First-principles data

V_O + N near the interface of amorphous HfO2 on single-layer WS2, 1.1 Å from interface 1 on the amorphous HfO2 side
functional: TASK
remark: one site in one model; a metastable level in HSE06; the same calculation in HSE06 missed its lab check
transition level above valence band of monolayer WS2 (0/-1): 1.35 eV